First-principles data

SiCl4 adsorbed on α-cristobalite SiO2(101) with 4.9 Cl per nm² (coverage 0.61 per nm², intact) was studied in ωB97M-V//r²SCAN+rVV10 (remark: not checked against measurements), where its adsorption energy (negative if bound) equals -0.39 eV.

CH₃F adsorbed on Si(111)-(1×1)-H with monolayer H termination of the top Si atoms (coverage 0.87 per nm², intact) was studied in HSE06-D3//r²SCAN+rVV10 (remark: not checked against measurements), where its adsorption energy (negative if bound) equals -0.14 eV.

BCl3 adsorbed on fluorinated monoclinic HfO2(001), with 7.6 bridging F per nm² (coverage 0.95 per nm², intact) was studied in RPBE-D3//r²SCAN+rVV10 (remark: not checked against measurements; partly dissociated, with a bond stretched by over 18%; one of several forms of this termination; the surface is metastable, as it has a lower form), where its adsorption energy (negative if bound) equals -0.91 eV.